PET-OMat-S (machine-learned potential) predicts that NiRu3Si8 (Pm-3m) (remark: doubtful: the cell and its end members may not have kept one structure) has a mixing enthalpy with respect to Fm-3m NiSi2 and Fm-3m RuSi2 of -19.09 meV per atom. PET-OMat-S (machine-learned potential) gives NiRuSi4 (P4/mmm, no. 123) (remark: doubtful: the cell and its end members may not have kept one structure) a mixing enthalpy with respect to Fm-3m NiSi2 and Fm-3m RuSi2 of -32.21 meV per atom.